Simulation summary

ωB97M-V//ωB97X-D3(BJ) predicts that the gas-phase dissociative ionization e⁻ + iPr-fmd → (CH3)2CHNCHN⁺ (rearranged) + iPr + 2 e⁻ (parent molecule: the neutral radical of the N,N'-diisopropylformamidinato ligand) (remark: not checked against measurements) has a thermochemical threshold energy at 0 K of 9.54 eV.

RPBE + harmonic transition-state theory on rescaled rev-vdW-DF2 geometries and vibrations gives C penetration into W(110) (1.8 C atoms/nm², from its most stable site on the surface to that up to 2.15 Å deep) a log10 of the rate constant in s⁻¹ (200 °C) of -11.5, a log10 of the rate constant in s⁻¹ (300 °C) of -7.3 and a log10 of the rate constant in s⁻¹ (400 °C) of -4.3.

PBEsol ΔSCF on HSE06 geometries predicts that an O atom (bonded to 2 Si at 1.61 to 1.68 Å with an angle of 134°; 3.3 Å from the defect's centre; 0.8 Å into the amorphous SiO2 from the interface) at a Si dangling bond (backed by two Si and one Ge) (charge -1; 0.5 Å into the Si0.5Ge0.5 from the interface) in a stack of SiO2/strained-Si0.5Ge0.5(001) (in-plane lattice constant of Si) (remark: atoms' shifts narrowly missed their lab check; one small model of the interface; the alloy is an ordered stand-in) has a core-level O 1s binding-energy shift (relative to the mean line inside the amorphous SiO2 without the defect) of -1.58 eV, an initial-state part of the O 1s shift (relative to the mean line inside the amorphous SiO2 without the defect) of -0.52 eV and a final-state (screening) part of the O 1s shift (relative to the mean line inside the amorphous SiO2 without the defect) of -1.06 eV.

HSE06 on r²SCAN geometries gives an H atom (neighbours In at 1.91 Å (which has 4 O), In at 1.92 Å (5 O); nearest O at 2.32 and 2.56 Å) at interstitial H (charge -1; as H on metal; nearest metals In at 1.9 Å, In at 1.9 Å, Ga at 2.7 Å, Zn at 3.0 Å and Zn at 3.0 Å) in amorphous In-Ga-Zn oxide (In:Ga:Zn = 3:1:1) (remark: such values missed their lab check, which had only other elements; a learned potential made the glass; usually not the lowest form at this charge; includes a lasting rearrangement of the glass) a quadrupole coupling C_Q of ²H of 0.037 MHz and a field-gradient asymmetry η of 0.78.

r²SCAN ΔSCF gives the O atom (of those within 4 Å) whose 1s level changes most at an O vacancy holding one H (charge +1) in am-InGaZnO4 (remark: not checked against measurements; a learned potential made the glass; without the cell's charged background, about 0.2 eV higher per unit of positive charge; some sites aren't minima in HSE06; some sites include a lasting rearrangement of the glass) a core-level O 1s binding-energy shift (relative to its element's mean in the defect-free film, mean over the 3 sites where it's bonded to 2 In and 2 Zn) of -0.03 eV, a core-level O 1s binding-energy shift (relative to its element's mean in the defect-free film, mean over the 4 sites where it's bonded to 3 In and 1 Zn) of -0.06 eV, a core-level O 1s binding-energy shift (relative to its element's mean in the defect-free film, mean over the 5 sites where it's bonded to 1 In and 2 Ga) of 0.46 eV, a core-level O 1s binding-energy shift (relative to its element's mean in the defect-free film, mean over the 3 sites where it's bonded to 1 In, 2 Ga and 1 Zn) of 0.78 eV, a core-level O 1s binding-energy shift (relative to its element's mean in the defect-free film, mean over the 4 sites where it's bonded to 1 In, 1 Ga and 1 Zn) of 0.07 eV and a core-level O 1s binding-energy shift (relative to its element's mean in the defect-free film, mean over the 4 sites where it's bonded to 1 In, 1 Ga and 2 Zn) of 0.49 eV.

RPBE//PBE0-D3(BJ) predicts that the gas-phase reaction CH2NH → CH2N + H has a reaction enthalpy at 298 K of 342.8 kJ/mol.

HISS predicts that a germanium vacancy (V_Ge) near the interface of SiO2 with (001)-oriented Si0.75Ge0.25 biaxially strained to match silicon (2.1 Å into the Si0.75Ge0.25 from interface 1, at a site bonded to 1 Ge + 3 Si, Fermi level at the VBM of Si0.75Ge0.25, against Ge) (remark: one site in one model; the defect moves or rebonds away from this site; includes a wider rearrangement of the stack; not checked against measurements) has a formation energy (charge 0) of 2.22 eV.

r²SCAN+rVV10 on r²SCAN geometries gives a single interstitial Co atom in a-SiO2 (charge +3, Fermi level at mid-gap, mean over cells' lowest sites) (remark: not checked against measurements; a learned potential made the glass; charge or spin leaves the guest in some cells) a solution energy (against bulk Co) of 8.01 eV and a solution energy (against a free Co atom) of 3.11 eV.